Ta(CH3O)5(NH3) on N-terminated ε-TaN(10-11) by rev-vdW-DF2 => minimum bond length from adsorbed-species tantalum to surface nitrogen 2.20 Å, minimum Ta-Ta bond length between adsorbate and surface 3.00 Å, minimum bond length from adsorbed-species oxygen to surface tantalum 2.00 Å, r_max(Ta–O), adsorbate-internal bonds 2.40 Å, r_max(C–O), adsorbate-internal bonds 1.44 Å, internal Ta-N bond length of the adsorbate 2.34 Å